{"formula": "Zr2RhAu6", "sg": "C2/m, no. 12", "xc": "SCAN+rVV10", "theoretical band gap [eV]": 0.00}
{"formula": "TiCl3", "sg": "C2/c", "case": "sheet, 2 layers", "xc": "LDA", "theoretical band gap [eV]": 0.00}
{"formula": "Tl3SbAs2Te6", "sg": "C2/m, no. 12", "xc": "HSE06", "theoretical band gap [eV]": 0.61}
{"formula": "Mn5Co6Si(001) slab", "sg": "Immm, no. 71", "case": "film thickness 17.8 Å", "xc": "PBEsol+DMFT", "theoretical band gap [eV]": 0.00}
{"formula": "Ba3AlInO6", "sg": "Cmcm", "xc": "r2SCANh", "theoretical band gap [eV]": 2.39}
{"formula": "PbZnSe2", "sg": "P63mc, no. 186", "case": "ultrathin sheet, 1-layer", "xc": "evGW0@PBEsol", "theoretical band gap [eV]": 1.85}
{"formula": "WMoS3Te", "sg": "Pm, no. 6", "case": "ultrathin sheet, layer count 2", "xc": "GW (G₀W₀@PBE)", "theoretical band gap [eV]": 1.77}
{"formula": "Ru2RhCoAl4(11-20) slab", "sg": "R3m, no. 160", "case": "film thickness 8.3 Å", "xc": "HSE06", "theoretical band gap [eV]": 0.00}